Computed values

[transition-state theory on rev-vdW-DF2//r2SCAN+rVV10] amorphous SiO2 with 4.1×10¹⁴ OH/cm², HfCl4 adsorbed on a full inhibitor layer of 2,2,6,6-tetramethyl-3,5-heptanedione (enol) (bound by Hthd + OH* → C11H19O2* + H2O; 1.4 per nm²), less one molecule per cell,, 1.45 nm² of surface per supercell (remark: not checked against measurements; one patch of a glass that a learned potential made; the slab has a lower form; with estimated vibrations): Arrhenius E_des for intact molecular desorption at 250 °C = 1.20 eV, 150 °C rate constant for desorption as the intact molecule, as log10(k/s⁻¹) = 3.4, 250 °C rate constant for desorption as the intact molecule, as log10(k/s⁻¹) = 6.1, 350 °C rate constant for desorption as the intact molecule, as log10(k/s⁻¹) = 8.0